Calculated properties

PBEsol+DMFT run on F4MoN2 in No. 2, at a pressure of 1 GPa finished: long-time d-shell moment in the paramagnet (maximum over sites) = 1.881 Bohr magnetons, largest equal-time local magnetic moment of any d shell = 2.107 Bohr magnetons
GGA-PBEsol run on BiInSe2 in No. 160 finished: average volume per atom = 28.2 Å³/atom
AM05 run on RuTa2 in No. 164 (remark: doubtful: it includes the strain energy of another functional's geometry) finished: E_form = -0.27 eV atom⁻¹
LDA run on AlO4V in No. 216, under biaxial strain of -1% in the (001) plane finished: energy difference ΔE with respect to the unstrained lattice = 0.907 meV atom⁻¹, average in-plane normal stress (+ tensile, − compressive) = -0.705 GPa
r²SCAN run on MoN in No. 194 (remark: without LO-TO splitting) finished: maximum zone-center phonon frequency (no LO-TO splitting) = 601 cm⁻¹
GGA-PBEsol run on Al5Ni4Pt in No. 123 (remark: without LO-TO splitting) finished: maximum zone-center phonon frequency (no LO-TO splitting) = 375 cm⁻¹
HSE run on Co2LaZr in No. 123 finished: average volume per atom = 18.1 Å³/atom
r²SCAN run on scheelite-type BaWO4 in I41/a, +3% biaxial strain in the (001) plane finished: static dielectric constant κ = 9.2 [experiment: unstrained BaWO4 (scheelite, I41/a): static permittivity 8.1 (ceramic, at microwave frequency)]
r²SCAN run on AgLu2Pt in No. 123 finished: DOS within ~0.2 eV of E_F = 0.528 states/eV per atom, mean Fermi velocity ⟨v_F⟩ = 6.934 10⁵ m/s, unscreened plasma energy averaged over polarisation directions = 6.248 eV, ω_p (basal plane) = 6.269 eV, c-axis Drude plasma frequency = 6.206 eV, direction-averaged ρλ = 9.301 10⁻¹⁶ Ω m²
GW (G0W0 from HSE06) run on MgS in No. 186 finished: calculated smallest valence-to-conduction band gap at the same k-point = 5.567 eV
r2SCAN+SOC run on CuPbSr in No. 109 finished: E_form = -0.38 eV atom⁻¹
PET-OMAD-S (machine-learned potential) run on MoRh3Ru3Ta in No. 187 (remark: without LO-TO splitting) finished: maximum zone-center phonon frequency (no LO-TO splitting) = 254 cm⁻¹